Simulation summary

When interstitial H near the interface of SiO2 on Si(111) (0.8 Å into the Si from interface 1, bonded to 2 Si at charge +1, bonded to 1 Si at charge -1) is calculated with HSE06 (remark: one site in one model; this method missed its lab check), the isotropic 29Si hyperfine parameter at the most spin-polarized atom in charge state 0 is -108.9 MHz.

We ran HSE06 on a Si vacancy near the interface of Si4O5N2 on Si(001) (5.1 Å into the Si from interface 1, at a site bonded to 4 Si) (remark: one site in one model; this method missed its lab check) and found that its isotropic 29Si hyperfine parameter at the most spin-polarized atom in charge state -1 is -455.5 MHz.

We ran HSE06 on near-interface Si dangling bond (back-bonds: 2 Si, 1 O) + S, HfO₂/SiO₂/Si(001) (0.5 Å from the bottom SiO₂/Si(001) interface (interface 4), on the Si side) (remark: one site in one model; the passivant also bonds to other atoms; its rebonding leaves an atom further out short of a bond; this method missed its lab check) and found that its isotropic 29Si hyperfine parameter at the most spin-polarized atom in charge state 0 is -296.5 MHz.

When a silicon monovacancy near the interface of Si₃N₄ with the (001) face of silicon (9.3 Å into the Si from interface 1, Si coordination 4) is calculated with HSE06 (remark: one site in one model; this method missed its lab check), the isotropic 29Si hyperfine parameter at the most spin-polarized atom in charge state +1 is -239.5 MHz.